Calculated properties

With r²SCAN+rVV10 with HSE06 band edges, we obtain for the ZrSe₃(001)/AlSb(110) heterointerface a valence-band offset (film minus the substrate) of -0.35 eV and a conduction-band offset (film minus the substrate) of -0.95 eV. Calculations on the BaZnO₂(101̄0)/RbHoS₂(0001) heterointerface with r²SCAN+rVV10 with HSE06 band edges (remark: 4f levels left out) yield a valence-band offset (film minus the substrate) of -0.72 eV and a conduction-band offset (film minus the substrate) of 0.11 eV. Calculations on the Na₂PtO₂(010)/ThOTe(001) heterointerface with r²SCAN+rVV10 with HSE06 band edges yield a valence-band offset (film minus the substrate) of -0.04 eV and a conduction-band offset (film minus the substrate) of 2.61 eV. Calculations on P4mm BaTiO3(110) on Cm AlGa3N4(010) [wurtzite (11-20)] with r²SCAN+rVV10 with HSE06 band edges yield a valence-band offset (film minus the substrate) of -2.00 eV and a conduction-band offset (film minus the substrate) of -2.45 eV. With r²SCAN+rVV10 with HSE06 band edges, we obtain for F-43m CuCl(110) on F-43m GaP(110) (remark: not checked against measurements) a valence-band offset (film minus the substrate) of -0.22 eV and a conduction-band offset (film minus the substrate) of -0.06 eV. Calculations on P63/mmc MoTe2(0001) on P21/m V2O5(001) with r²SCAN+rVV10 with HSE06 band edges yield a valence-band offset (film minus the substrate) of 2.15 eV and a conduction-band offset (film minus the substrate) of 0.53 eV. With r²SCAN+rVV10 with dielectric-dependent hybrid r²SCAN band edges, we obtain for the MgSiAs₂(101)/CdGeAs₂(101) heterointerface, fit 2 (remark: not checked against measurements) a valence-band offset (film minus the substrate) of -0.71 eV and a conduction-band offset (film minus the substrate) of 0.81 eV. Calculations on the Si₃Ge(112) [diamond structure (110)]/CuCl(110) heterointerface with r²SCAN+rVV10 with HSE06 band edges (remark: this method missed its lab check) yield a valence-band offset (film minus the substrate) of 0.82 eV and a conduction-band offset (film minus the substrate) of -0.71 eV. With r²SCAN+rVV10 with HSE06 band edges, we obtain for the Zn₃Mo₂O₉(001)/hexagonal Si₃N₄(101̄0) heterointerface a valence-band offset (film minus the substrate) of -1.04 eV and a conduction-band offset (film minus the substrate) of -2.42 eV. With r²SCAN+rVV10 with HSE06 band edges, we obtain for P21/c SrBiO3(10-1) on P42/mnm GeO2(110) a valence-band offset (film minus the substrate) of 2.02 eV and a conduction-band offset (film minus the substrate) of -0.64 eV. With r²SCAN+rVV10 with HSE06 band edges, we obtain for the SrS₂(001)/Na₂Te(111) heterointerface a valence-band offset (film minus the substrate) of -1.57 eV and a conduction-band offset (film minus the substrate) of -1.92 eV. Calculations on the cubic ZnS(110)/InGaN₂(100) [wurtzite (11-20)] heterointerface with r²SCAN+rVV10 with HSE06 band edges yield a valence-band offset (film minus the substrate) of -0.29 eV and a conduction-band offset (film minus the substrate) of 1.52 eV. With r²SCAN+rVV10 with HSE06 band edges, we obtain for the cubic GaN(100)/LiF(100) heterointerface a valence-band offset (film minus the substrate) of 5.49 eV and a conduction-band offset (film minus the substrate) of -3.36 eV. Calculations on Fdd2 TiP2S6(100) on Pnma CaSnO3(010) with r²SCAN+rVV10 with HSE06 band edges yield a valence-band offset (film minus the substrate) of 0.31 eV and a conduction-band offset (film minus the substrate) of -1.57 eV. With r²SCAN+rVV10 with HSE06 band edges, we obtain for the CuInS₂(110)/InGaP₂(112) [zincblende (110)] heterointerface, fit 2 (remark: not checked against measurements) a valence-band offset (film minus the substrate) of -0.11 eV and a conduction-band offset (film minus the substrate) of -0.71 eV. With r²SCAN+rVV10 with HSE06 band edges, we obtain for the CdSnAs₂(100)/CdSnP₂(100) heterointerface, fit 2 (remark: not checked against measurements) a valence-band offset (film minus the substrate) of 0.44 eV and a conduction-band offset (film minus the substrate) of -0.57 eV.